First-principles data

Task: estimate the HISS + transition-state theory with r²SCAN prefactors result for interstitial H in amorphous In-Ga oxide (In:Ga = 3:1) (180-atom sample no. 3) (remark: a learned potential made the glass; the activation energy is too high, to judge by measurements).
Answer: E_a(D) of the defect (q = +1, 100–400 °C) 1.35 eV and Arrhenius pre-exponential of the diffusivity as log10(D_0 in cm²/s), q = +1, T = 100–400 °C -0.9

Task: estimate the HSE06 + transition-state theory with r²SCAN prefactors result for H_i defect in amorphous In-Ga-Zn oxide, cation ratio In:Ga:Zn = 1:1:2 (model 7 (162 atoms/cell)) (remark: a learned potential made the glass; the activation energy is too high, to judge by measurements; corrected for the glass's own relaxation).
Answer: E_a(D) of the defect (q = +1, 100–400 °C) 1.29 eV and Arrhenius pre-exponential of the diffusivity as log10(D_0 in cm²/s), q = +1, T = 100–400 °C -0.9

Task: estimate the HSE06 + transition-state theory with r²SCAN prefactors result for amorphous indium gallium oxide (In:Ga = 1:2 in atomic ratio) with interstitial hydrogen (model 7 (180 atoms/cell)) (remark: a learned potential made the glass; the activation energy is too high, to judge by measurements).
Answer: E_a(D) of the defect (q = +1, 100–400 °C) 1.26 eV and Arrhenius pre-exponential of the diffusivity as log10(D_0 in cm²/s), q = +1, T = 100–400 °C -1.9

Task: estimate the HSE06 (relaxed in HSE06) + transition-state theory with r²SCAN prefactors result for V_O in a-Ga2O3 (model 6 (180 atoms/cell)) (remark: a learned potential made the glass; not checked against measurements; corrected for the glass's own relaxation).
Answer: E_a(D) of the defect (q = +2, 100–400 °C) 1.68 eV and Arrhenius pre-exponential of the diffusivity as log10(D_0 in cm²/s), q = +2, T = 100–400 °C -1.5

Task: estimate the HSE06 (relaxed in HSE06) + transition-state theory with r²SCAN prefactors result for amorphous indium zinc oxide (In:Zn = 1:3 in atomic ratio) with interstitial hydrogen (model 5 (153 atoms/cell)) (remark: a learned potential made the glass; the activation energy is too high, to judge by measurements; the highest saddle's energy is only estimated).
Answer: E_a(D) of the defect (q = +1, 100–400 °C) 1.32 eV and Arrhenius pre-exponential of the diffusivity as log10(D_0 in cm²/s), q = +1, T = 100–400 °C -1.7

Q: What does HISS + transition-state theory with r²SCAN prefactors give for interstitial H in amorphous In-Zn oxide (In:Zn = 2:1) (168-atom sample no. 1) (remark: a learned potential made the glass; the activation energy is too high, to judge by measurements)?
A: The E_a(D) of the defect (q = +1, 100–400 °C) is 1.46 eV and the Arrhenius pre-exponential of the diffusivity as log10(D_0 in cm²/s), q = +1, T = 100–400 °C is -0.1.

Task: estimate the r²SCAN + transition-state theory result for V_O in amorphous In-Zn-O (In:Zn = 1:2 at. ratio) (model 4 (156 atoms/cell)) (remark: a learned potential made the glass; not checked against measurements).
Answer: E_a(D) of the defect (q = +2, 100–400 °C) 1.03 eV and Arrhenius pre-exponential of the diffusivity as log10(D_0 in cm²/s), q = +2, T = 100–400 °C -2.5

Task: estimate the HSE06 (relaxed in HSE06) + transition-state theory with r²SCAN prefactors result for a-InGaZnO4 (cooled at 270 K/ps) with interstitial H (model 4 (168 atoms/cell)) (remark: a learned potential made the glass; the activation energy is too high, to judge by measurements; the highest saddle's energy is only estimated).
Answer: E_a(D) of the defect (q = +1, 100–400 °C) 1.40 eV and Arrhenius pre-exponential of the diffusivity as log10(D_0 in cm²/s), q = +1, T = 100–400 °C -1.9